Computed values

[r2SCAN molecular dynamics] β-Si3N4(0001) (clean, reconstructed surface), one impact of a neutral 25 eV Ar atom, incident along the normal, aimed at a point 0.1 Å from the highest Si atom, on a line that passes 0.10 Å from Si 0.6 Å below the top and 1.66 Å from N at the top, slab at 0 K, depths below the host's highest atom, negative above it (remark: one trajectory, not a mean): kinetic energy of the target slab 56.2 fs into the simulation = 6.94 eV, kinetic energy of the target slab 75.4 fs into the simulation = 6.05 eV, kinetic energy of the target slab 95 fs into the simulation = 7.34 eV, kinetic energy of the target slab 114.5 fs into the simulation = 10.46 eV, kinetic energy of the target slab 154.8 fs into the simulation = 6.62 eV, kinetic energy of the target slab 196.5 fs into the simulation = 5.29 eV
[r2SCAN molecular dynamics] amorphous SiO2 carrying 2.1 Me3SiO and 2.1 OH per square nanometre, one impact of a neutral 50 eV Ar atom, incident along the normal, on a line that passes 1.65 Å from H 1.5 Å above the top and 0.92 Å from O 1.2 Å below the top, slab at 0 K, depths below the host's highest atom, negative above it (remark: the total energy wasn't well conserved; one trajectory, not a mean; a learned potential made the glass): kinetic energy of the target slab 0.8 fs into the simulation = 0.00 eV, kinetic energy of the target slab 5 fs into the simulation = 0.00 eV, kinetic energy of the target slab 9.2 fs into the simulation = 0.01 eV, kinetic energy of the target slab 13.4 fs into the simulation = 0.05 eV, kinetic energy of the target slab 17.6 fs into the simulation = 0.29 eV, kinetic energy of the target slab 21.9 fs into the simulation = 0.60 eV